First-principles data

orthorhombic C3H5I5NNb (space group Pna21) | rVV10 (remark: without LO-TO splitting) | highest zone-center phonon 3034 cm⁻¹
monoclinic B2SbAs (space group Cm) | PBEsol | volume 16 Å³ per atom
tetragonal Sc2SbO2 (space group I4/mmm) | HSE06 | density of states within about 0.2 eV of the Fermi level 0.091 states/eV per atom
monoclinic Sc-Ni-Zn compound Sc3Ni4Zn2 (space group C2/m) | HISS+SOC | density of states within about 0.2 eV of the Fermi level 0.344 states/eV per atom
C5H4N2O3S2 (space group P-1), at 2 GPa | HISS | calculated band gap 3.4 eV
tetragonal Nb-Al compound Nb4Al3 (space group I4/mmm) | vdW-DF3-opt2 | density of states within about 0.2 eV of the Fermi level 0.976 states/eV per atom
cubic cesium thallium rhodium chloride (Cs2TlRhCl6) (space group Fm-3m) | vdW-DF2 | volume 32 Å³ per atom
tetragonal ordered AlP0.2Sb0.8 (space group I-4) | SCAN | hole mass (harmonic mean over directions) 0.251 m_e
orthorhombic tantalum molybdenum oxide (Ta2MoO8) (space group Cmm2), at 15 GPa | LDA | calculated band gap 1.5 eV
trigonal LaPtSbO6 (space group P312), (10-10)-plane biaxial strain: -2.4%, cell clamped out of plane | B3LYP | calculated band gap 4.6 eV
tetragonal Gd-Ni-In compound Gd2Ni2In (space group P4/mbm) | HSE06 | volume 20 Å³ per atom
Nb3Co4Ge4 (space group Immm) | PBEsol | formation energy -0.4 eV per atom
trigonal W-Ru-Co compound W2Ru7Co (space group P3m1) | PET-OMat-S (machine-learned potential) | formation energy 0.1 eV per atom
tetragonal Co-Ni-Al compound Co2NiAl (space group P4/mmm) | PBEsol | volume 11 Å³ per atom
monoclinic C4Br6 (space group C2/m) | rVV10 | calculated smallest direct gap 2.700 eV
BaCrS2 (space group P4/nmm), -3% biaxial strain in the (001) plane | PBEsol | strain normal to the (001) plane 1.066 %
monoclinic Sc2GeO5 (space group C2/c) | HSE06 | calculated smallest direct gap 6.191 eV
trigonal Zn8S5Se2Te (space group P3m1), (0001)-plane biaxial strain: +1.5%, cell clamped out of plane | HSE06 | calculated smallest direct gap 1.199 eV | median energy of the optical transitions 6.623 eV
hexagonal ordered Ge1.5Si1.5N4 (space group P-6) | r²SCAN | shear modulus (Hill average) 107.2 GPa | Young's modulus (Hill average) 276.9 GPa | elastic constant C11 367.4 GPa | elastic constant C12 177.9 GPa | elastic constant C13 102.4 GPa
orthorhombic gallium scandium nitride (GaSc2N3) (space group Cmcm), ordered Cmcm structure with 67% unlike-atom pairs | r²SCAN | density 4.400 g/cm³ | mean distance to the nearest neighbour 2.040 Å | lattice constant a 3.565 Å | lattice constant b 18.92 Å | lattice constant c 4.513 Å
hexagonal Ag-Au-In compound AgAuIn4 (space group P-6m2) | BEEF-vdW (remark: doubtful) | density of states within about 0.4 eV of the Fermi level 0.319 states/eV per atom
orthorhombic In2Al3PAs4 (space group Imm2), (001)-plane biaxial strain: +3%, cell clamped out of plane | PBEsol | calculated smallest direct gap 0.678 eV
tetragonal U3Si2C2 (space group I4/mmm) | LDA | magnetic moment 0.4 μB per atom
tetragonal Mn-Cu compound MnCu7 (space group I4/mmm) | r²SCAN (remark: doubtful: it includes the strain energy of another functional's geometry) | formation energy 0.0 eV per atom